Mg₄Co₃PtSb₄ [P4̄3m, cubic] / r²SCAN+rVV10 (remark: doubtful: it includes the strain energy of another functional's geometry) / mixing enthalpy with respect to F4̄3m MgCoSb and F4̄3m MgPtSb -2.589 meV per atom